{"formula": "monoclinic aluminium niobate", "case": "gold atom occupying an aluminum lattice site, sublattice concentration 1/6", "xc": "HSE06", "calculated widest gap in the density of states around EF [eV]": 3.363, "calculated occupied-unoccupied gap [eV]": 3.363}
{"formula": "tungsten semicarbide (W2C)", "case": "film with its surfaces parallel to the (11-20) planes, ~10 Å thick, outermost W replaced by V", "xc": "PBEsol", "work function [eV]": 3.32}
{"formula": "PdAgF4", "sg": "C2/c", "case": "Cl substituting for F (2-fold site), 1 in 16", "xc": "OFR2", "N(E) within ~0.4 eV of EF [states/eV per atom]": 0.476}
{"formula": "BaRu2O6", "sg": "Pbam", "case": "(100) surface, 9.0 Å film", "xc": "r2SCAN", "γ_surf [J/m^2]": 0.89}
{"formula": "Zr3Nb2N5", "sg": "C2/m", "xc": "LDA (VWN)", "N(E) within ~0.4 eV of EF [states/eV per atom]": 0.338}
{"formula": "In3AlP2Sb2", "sg": "Pm", "case": "Se substituting for P (next to 1 Al and 3 In), 1 in 8", "xc": "HSE06", "energy of substitution [eV]": 0.44}
{"formula": "Y2MnAsO8", "sg": "I-4m2", "case": "(100) surface, 10.6 Å film", "xc": "optPBE-vdW", "remark": "doubtful: it includes the strain energy of another functional's geometry", "γ_surf [J/m^2]": 0.70}
{"formula": "Hf3Co", "sg": "Cmcm", "case": "neutral Hf vacancy (14-fold site), 24-atom cell, Co-rich", "xc": "LDA", "remark": "doubtful: it includes the strain energy of another functional's geometry", "formation enthalpy [eV]": 2.89}
{"formula": "(1 0 0)-oriented Pt2FeTi surface", "sg": "I4/mmm, tetragonal", "case": "5.8 Å thick", "xc": "WC", "remark": "doubtful", "work function [eV]": 4.30}
{"formula": "Mg2SeI2", "sg": "R-3m, rhombohedral", "case": "atomically thin sheet, 1L", "xc": "r2SCAN+D3(BJ)", "average electron effective mass [m₀]": 0.32}
{"formula": "VPd2NiGe2", "sg": "P-4m2", "xc": "MACE-MPA-0 (machine-learned potential)", "remark": "doubtful: the cell is unstable against strain in DFT", "bulk modulus B0 [GPa]": 134}
{"formula": "Sc2ZnVO6", "sg": "P1", "case": "F substituting for O (site 3 of 6), 1 in 18", "xc": "PBEsol", "energy of substitution [eV]": -0.28}
{"formula": "(0 1 0)-oriented Ga2InAs2Sb surface", "sg": "Cm, monoclinic", "case": "10.5 Å thick", "xc": "WC", "ionization potential (IP) [eV]": 4.74}
{"formula": "(1 1 0)-oriented Pd3Te2 surface", "sg": "Cmcm, orthorhombic", "case": "14.8 Å thick", "xc": "PBEsol", "work function [eV]": 4.72}
{"formula": "MgGa5AlN2P5", "sg": "P1", "case": "close pair", "xc": "WC", "remark": "doubtful: it includes the strain energy of another functional's geometry", "pair interaction energy (negative = attractive) [eV]": 0.041}
{"formula": "tricalcium divanadate (Ca3V2O8)", "sg": "C2/m, monoclinic", "case": "gold atom occupying a vanadium lattice site, sublattice concentration 1/8", "xc": "DD-r2SCANH", "remark": "doubtful", "calculated widest gap in the density of states around EF [eV]": 3.097, "measured": "undoped Ca3V2O8 (R3c): optical gap 3.5 eV (fundamental absorption boundary, optical absorption)"}